Simulation summary

A loss peak (mostly the Si-H stretch of SiH bonded to three Si) in the infrared difference spectrum (after less before, reacting groups only, field normal to the surface, 20 cm-1 line width) of the step Si-H* + HfCp(NMe2)3 → Si-Hf(C5H5)(NMe2)2* + HNMe2 on Si(100)-(2×1)-H phase with all dimers doubly occupied as H–Si–Si–H (slab model with a cell area of 1.2 nm²) was studied in r2SCAN+rVV10 (remark: not checked against measurements; this method's intensities are noisy on Si and Ge, and weak ones by twofold or more; the product may have lower forms), where its loss of infrared intensity per cell, expressed as that of a single line of equal height equals 34 km/mol.

Within r2SCAN+rVV10, a loss peak (mostly the O-H stretch of OH bonded to Si) in the infrared difference spectrum (after less before, reacting groups only, field normal to the surface, 20 cm-1 line width) of the step O-H* + Hf(NEtMe)4 → O-Hf(NEtMe)3* + HNEtMe on amorphous SiO2 with 4.1 OH/nm² (slab model with a cell area of 1.5 nm²) (remark: not checked against measurements; one small patch, and a learned potential made the glass; the product may have lower forms) is found to have a loss of infrared intensity per cell, expressed as that of a single line of equal height of 60 km/mol.